DFT results

orthorhombic Pt2PdSi [Pnma, #62] by r2SCAN meta-GGA => net magnetization 0.00 μB/atom
tetragonal CoN (cobalt mononitride) [P42/mnm, #136], (201) face by r2SCAN meta-GGA => work function Φ 4.82 eV